We ran DFT-LDA on MoSe₆TaTi (No. 156) and found that its DOS within ~0.2 eV of EF is 0.467 states/eV per atom.
We ran PBEsol+U on SrWF6 (P312) and found that its second-order elastic constant C44 is 25.56 GPa, its Poisson's ratio (Hill) is 0.332, its longitudinal sound velocity vl (polycrystalline) is 2.949 km s⁻¹, its transverse sound velocity vt of the polycrystalline aggregate is 1.478 km s⁻¹ and its elastic-constant Debye temperature TD is 191.5 K.
We ran r²SCAN on Cd₂O₇P₂ (No. 12) and found that its average Cd-site bond length (6 nearest neighbors) is 2.299 Å.
When CaIr₂Zr₂ (No. 139) ((001) biaxial strain, ε = +3%) is calculated with r²SCAN (remark: without LO-TO splitting), the highest Γ-point phonon frequency is 229 cm-1.
We ran PBE0 on AgClSSr (No. 129) (uniaxial [001] strain of +2.4%) and found that its computed E_gap is 2.87 eV.
We ran r²SCAN on GaMgPt₂ (No. 123) and found that its E_form is -0.77 eV per atom.
We ran GGA-PBEsol on ordered K₀.₅Rb₀.₅AgO₂ (No. 38) (under 10 GPa) and found that its computed E_gap is 0.69 eV.
We ran DFT-LDA on Mg₂NiSc₂ (No. 69) and found that its DOS within ~0.4 eV of EF is 0.710 states/eV per atom.